crystal & case & method & remark & result \\
\hline
a-SiO$_2$ with a surface OH coverage of 4.1 per nm² & reaction [C2H2N3]* + MoCl5 → Cl* + [C2H2N3]MoCl4 at a full inhibitor layer of 1,2,4-triazole (bound by triazole + OH* → C2H2N3* + H2O; 3.4 per nm²), 1.45 nm² supercell, gas pressure 10 Pa & transition-state theory on HSE06-D3(BJ)//r2SCAN+rVV10 & not checked against measurements; one patch of a glass that a learned potential made; the slab has a lower form; with estimated vibrations & Arrhenius activation energy of the reaction from the adsorbed state at 400 °C 1.32 eV; log10 of the surface reaction rate constant relative to the adsorbed state, k in s⁻¹, T = 400 °C 3.4; log10(k$_{rev}$/s⁻¹) at 400 °C 10.1; log10 of the reactive sticking coefficient at 400 °C -4.4 \\
bare Ru(0001) & reaction RuO4 → RuO3* + O* at a full inhibitor layer of acetic acid (bound by AcOH → C2H3O2* + ½ H2; 7.6 per nm²), less one molecule per cell,, 1.57 nm² cell, gas at 10 Pa & transition-state theory on optB88-vdW//r2SCAN+rVV10 & not checked against measurements; its electronic state is in doubt; with estimated vibrations & Arrhenius activation energy of the reaction from the adsorbed state at 250 °C 0.77 eV; log10 of the surface reaction rate constant relative to the adsorbed state, k in s⁻¹, T = 250 °C 5.7; lg(r$_f$ / s⁻¹) per site, reverse reaction excluded, T = 250 °C 4.2 \\
β-Si3N4(0001) with 6.0 OH and 6.0 NH per nm² & reaction C4H12NSi* + H2 → C4H13NSi + H* at a full inhibitor layer of bis(dimethylamino)dimethylsilane (bound by SiMe2(NMe2)2 + H* → SiC4H12N* + C2H7N; 2.0 per nm²), 1.50 nm² cell, gas at 10 Pa & transition-state theory on ωB97M-V//r2SCAN+rVV10 & r2SCAN+rVV10 missed its lab check on layers' densities and losses; the slab has a lower form & Arrhenius activation energy of the reaction from the adsorbed state at 250 °C 2.68 eV; log10 of the surface reaction rate constant relative to the adsorbed state, k in s⁻¹, T = 250 °C -17.0; log10(k$_{rev}$/s⁻¹) at 250 °C -2.0; −k$_B$ d ln k$_{des}$/d(1/T) of the gaseous product at 250 °C 0.52 eV; log10 k in s⁻¹ for the product desorption step at 250 °C 11.7; log10 of the reactive sticking coefficient at 250 °C -28.4 \\